{"compound": "H4PtSr2", "space_group": "I4/mmm, No. 139", "method": "r2SCAN", "mean electron effective mass [electron masses]": 0.39}
{"compound": "LiTe2Y", "space_group": "P3m1, No. 156", "method": "v2-sregTM", "mean electron effective mass [electron masses]": 0.67}
{"compound": "AsBi3Ca4K4", "space_group": "I4mm, No. 107", "method": "r2SCAN", "mean electron effective mass [electron masses]": 0.21}
{"compound": "ordered Rb0.75K0.25H", "space_group": "Pm-3m, No. 221", "method": "PBEsol", "mean electron effective mass [electron masses]": 0.50}